Computed values

Ti3Ir [Pm-3m]
functional: GGA-PBE
E_f: -0.40 eV per atom

InMoF6 [R-3, No. 148]
functional: r²SCAN
E_f: -2.69 eV per atom

Li12Sr4La [P-6m2, No. 187]
functional: r²SCAN
E_f: 0.06 eV per atom

Ti2ReRh [Pm-3m]
functional: r²SCAN
E_f: -0.75 eV per atom

silicon tetrafluoride [I-43m, No. 217]
functional: optB86b-vdW
E_f: -3.20 eV per atom

Mg2NiIrO6 [R3, No. 146]
functional: r²SCAN
E_f: -1.73 eV per atom

WOF3 [Immm]
functional: r2SCAN+rVV10
E_f: -2.59 eV per atom

La2ReRuSi2 [P-4m2]
functional: r²SCAN
E_f: -0.64 eV per atom

germanium difluoride [Fm-3m, No. 225]
functional: GGA-PBE
E_f: -1.90 eV per atom
experiment: GeF2 (P212121): formation enthalpy -157.35 kcal/mol (298 K)

YPt5Al2 [I4/mmm, No. 139]
functional: r²SCAN
E_f: -1.14 eV per atom

Th2Ni3S2 [P21/c]
functional: r²SCAN
E_f: -1.13 eV per atom

Cu2IO6 [C2/c]
functional: r2SCAN+rVV10
E_f: -0.48 eV per atom

PdPtTe4 [P-3m1]
functional: r²SCAN
E_f: -0.38 eV per atom

Y12Ni6In [Im-3, No. 204]
functional: r²SCAN
E_f: -0.34 eV per atom

Ti3PtB4 [P-6m2]
functional: GGA-PBE
E_f: -0.94 eV per atom

K2BiTeO6 [Fm-3m, No. 225]
functional: r²SCAN
E_f: -1.40 eV per atom